First-principles data

Q: What does rev-vdW-DF2 give for N transfer to the surface (HCN* → CH* + N*) on the Si-terminated NbSi₂(10-12) slab with a preadsorbed Cl layer of 3.9 atoms nm⁻² (lateral cell area: 1.53 nm²) (remark: this method missed its lab check on clean surfaces' barriers; the barrier may be far too high, as the path may not begin at the reactant's lowest pose; any barrier to entering the layer is left out)?
A: The ETS relative to the gas-phase reactant is -0.95 eV.